Formula, Space group, System, Method, Remark, Wavenumber of the lowest-lying optical phonon at the Brillouin zone centre (negative if imaginary) [1/cm]
Cu3Ag2Sn intermetallic, "Amm2, orthorhombic", -, PET-OMAD-S (machine-learned potential), -, 88.52
Mo4Ir2PtAg intermetallic, "Pmm2, orthorhombic", -, SevenNet-0 (machine-learned potential), -, 43.12
Sc2AgAsSe2, "I-4m2, tetragonal", -, WC, -, 12.15
RuCu11 intermetallic, "C2/m, monoclinic", -, PET-OMat-S (machine-learned potential), -, 103.1
Mo2Ru3Ni3 intermetallic, "P-6m2, hexagonal", -, PET-OMat-S (machine-learned potential), -, 92.12
CH3N3O2Se, P-1, at 6 GPa, rVV10, -, 56.23
carbon dioxide, "P42/mnm, tetragonal", under an applied pressure of 1.5 GPa, LDA, -, 150.9
hafnium molybdenum arsenide (Hf2MoAs6), "C222, orthorhombic", -, PET-OMAD-S (machine-learned potential), -, 46.13
RuPtCuAl, F-43m, -, rVV10, -, 117.5
TaRu5Al4 intermetallic, "P4/mmm, tetragonal", -, PET-OMAD-S (machine-learned potential), -, 69.23
MgPdGa intermetallic, "I4mm, tetragonal", -, PBEsol, -, 142.7
V6CO2, "P-31m, trigonal", -, PBEsol, -, 166.7
ScSeS, "P-1, triclinic", -, SevenNet-l3i5 (machine-learned potential), -, 56.86
LiSr2CuO4, P4/mmm, -, PBEsol, -, 110.8
TlS, I4/mcm, on the lattice of TlSe, PBEsol, -, -26.09
CuNaH2S2, "Pm, monoclinic", -, SevenNet-l3i5+D3(BJ) (machine-learned potential), -, 32.51
Mg2ZnAl intermetallic, "P4mm, tetragonal", -, SOGGA, -, 121.5
CoAl4Cu3, P3m1, -, EAM (force field), doubtful: it relaxed to a cell whose proportions differ from the given one's by over 8%, 37.81
iron cobalt aluminum carbide (Fe2CoAlC), "P4/mmm, tetragonal", -, PET-OMat-S (machine-learned potential), -, 168.2
CoNi7 intermetallic, "Fm-3m, cubic", -, SevenNet-0 (machine-learned potential), -, 140.2
GaAl2Bi3 intermetallic, "P3m1, trigonal", -, PBEsol, -, 21.33
Mn6Te5S, "R32, rhombohedral", -, PBEsol, not the ground state, 50.61
magnesium tantalum oxide (Mg2Ta2O7), "C2/m, monoclinic", -, SevenNet-0 (machine-learned potential), -, 46.00
Pb3BaLiB3N6, "R-3m, rhombohedral", -, PET-MAD-S 1.6 (machine-learned potential), -, -192.9
iridium tantalum oxide (IrTaO4), "P2/c, monoclinic", -, SevenNet-l3i5 (machine-learned potential), -, 95.01
barium aluminum selenide (BaAl4Se7), "C2/c, monoclinic", -, MACE-MPA-0 (machine-learned potential), -, 21.09
lithium copper tin telluride (LiCuSnTe3), "P21/m, monoclinic", -, PET-OMAD-S (machine-learned potential), -, 17.21
IrNiCu3Al5 intermetallic, "P4mm, tetragonal", -, r2SCAN, -, 74.62
HfTaAl intermetallic, "P63/mmc, hexagonal", -, PBEsol, -, 75.42
Mo3Rh4Ir intermetallic, "Cmm2, orthorhombic", -, PBEsol, -, 97.35
C10H16N2O3Se4, "C2/c, monoclinic", in the C10H16N2O3S4 lattice, HSE06+D3(BJ), -, 16.77
vanadium nickel nitride (V3NiN), "Pm-3m, cubic", -, HSE06, -, 145.1